S1 V1 (P-6m2) by r2SCAN -> plasma energy ħω_p 3.88 eV, r.m.s. Fermi speed 3.26 ×10⁵ m/s, product of resistivity and mean free path 11.4 ×10⁻¹⁶ Ω m², ω_p,min 3.52 eV, largest principal value of ω_p 4.53 eV, ρλ along the most favorable axis 8.19 ×10⁻¹⁶ Ω m²
Al8 Mg3 Sr1 (P3m1) by r2SCAN -> plasma energy ħω_p 5.22 eV, r.m.s. Fermi speed 7.12 ×10⁵ m/s, product of resistivity and mean free path 13.8 ×10⁻¹⁶ Ω m², ω_p,min 4.35 eV, largest principal value of ω_p 5.61 eV, ρλ along the most favorable axis 12.0 ×10⁻¹⁶ Ω m²
Mo1 Zr3 (Imm2) by r2SCAN -> plasma energy ħω_p 4.42 eV, r.m.s. Fermi speed 4.46 ×10⁵ m/s, product of resistivity and mean free path 11.7 ×10⁻¹⁶ Ω m², ω_p,min 3.46 eV, largest principal value of ω_p 5.14 eV, ρλ along the most favorable axis 8.51 ×10⁻¹⁶ Ω m²
Cu1 La2 Sn1 (P2_1/m) by r2SCAN -> plasma energy ħω_p 1.78 eV, r.m.s. Fermi speed 2.54 ×10⁵ m/s, product of resistivity and mean free path 41.8 ×10⁻¹⁶ Ω m², ω_p,min 1.52 eV, largest principal value of ω_p 1.93 eV, ρλ along the most favorable axis 36.1 ×10⁻¹⁶ Ω m²
Al2 C1 Fe4 (I4_1/amd) by r2SCAN -> plasma energy ħω_p 2.03 eV, r.m.s. Fermi speed 2.56 ×10⁵ m/s, product of resistivity and mean free path 33.8 ×10⁻¹⁶ Ω m², ω_p,min 0.96 eV, largest principal value of ω_p 2.39 eV, ρλ along the most favorable axis 25.0 ×10⁻¹⁶ Ω m²
C2 Hf4 S1 Sb1 (P-6m2) by r2SCAN -> plasma energy ħω_p 3.91 eV, r.m.s. Fermi speed 5.28 ×10⁵ m/s, product of resistivity and mean free path 18.3 ×10⁻¹⁶ Ω m², ω_p,min 2.18 eV, largest principal value of ω_p 4.54 eV, ρλ along the most favorable axis 13.6 ×10⁻¹⁶ Ω m²
Ce6 Os2 Pb1 (C2/m) by r2SCAN -> plasma energy ħω_p 1.62 eV, r.m.s. Fermi speed 1.22 ×10⁵ m/s, product of resistivity and mean free path 28.8 ×10⁻¹⁶ Ω m², ω_p,min 1.37 eV, largest principal value of ω_p 1.88 eV, ρλ along the most favorable axis 23.4 ×10⁻¹⁶ Ω m²
Cu3 Fe1 S4 (I-42m) by r2SCAN -> plasma energy ħω_p 3.44 eV, r.m.s. Fermi speed 4.16 ×10⁵ m/s, product of resistivity and mean free path 19.7 ×10⁻¹⁶ Ω m², ω_p,min 3.38 eV, largest principal value of ω_p 3.55 eV, ρλ along the most favorable axis 19.4 ×10⁻¹⁶ Ω m²
Fe1 Rh6 Ti1 (P4/mmm) by r2SCAN -> plasma energy ħω_p 4.30 eV, r.m.s. Fermi speed 3.57 ×10⁵ m/s, product of resistivity and mean free path 10.5 ×10⁻¹⁶ Ω m², ω_p,min 4.17 eV, largest principal value of ω_p 4.55 eV, ρλ along the most favorable axis 9.60 ×10⁻¹⁶ Ω m²
Ca1 Sr2 Zn6 (P6/mmm) by r2SCAN -> plasma energy ħω_p 5.76 eV, r.m.s. Fermi speed 6.91 ×10⁵ m/s, product of resistivity and mean free path 11.2 ×10⁻¹⁶ Ω m², ω_p,min 5.43 eV, largest principal value of ω_p 5.91 eV, ρλ along the most favorable axis 10.9 ×10⁻¹⁶ Ω m²
Ba1 P1 Pd1 (P2_13) by r2SCAN -> plasma energy ħω_p 1.53 eV, r.m.s. Fermi speed 2.73 ×10⁵ m/s, product of resistivity and mean free path 62.6 ×10⁻¹⁶ Ω m²
Ca1 P2 Rh2 (P-3m1) by r2SCAN -> plasma energy ħω_p 5.26 eV, r.m.s. Fermi speed 5.88 ×10⁵ m/s, product of resistivity and mean free path 11.1 ×10⁻¹⁶ Ω m², ω_p,min 3.30 eV, largest principal value of ω_p 6.01 eV, ρλ along the most favorable axis 9.00 ×10⁻¹⁶ Ω m²
Heusler-type Mn3Si by r2SCAN -> plasma energy ħω_p 3.20 eV, r.m.s. Fermi speed 2.94 ×10⁵ m/s, product of resistivity and mean free path 14.7 ×10⁻¹⁶ Ω m², spin polarisation of the current 100 %
Bi1 O2 Sm2 (I4/mmm) by r2SCAN -> plasma energy ħω_p 4.54 eV, r.m.s. Fermi speed 11.5 ×10⁵ m/s, product of resistivity and mean free path 27.5 ×10⁻¹⁶ Ω m², ω_p,min 0.23 eV, largest principal value of ω_p 5.56 eV, ρλ along the most favorable axis 18.3 ×10⁻¹⁶ Ω m²
Ni8 Pt2 Ru1 (P-1) by r2SCAN -> plasma energy ħω_p 4.35 eV, r.m.s. Fermi speed 2.98 ×10⁵ m/s, product of resistivity and mean free path 10.1 ×10⁻¹⁶ Ω m², ω_p,min 4.20 eV, largest principal value of ω_p 4.52 eV, ρλ along the most favorable axis 9.42 ×10⁻¹⁶ Ω m²
Mn1 Nb1 Ta1 W1 (F-43m) by r2SCAN -> plasma energy ħω_p 5.53 eV, r.m.s. Fermi speed 6.81 ×10⁵ m/s, product of resistivity and mean free path 11.9 ×10⁻¹⁶ Ω m², spin polarisation of the current -57 %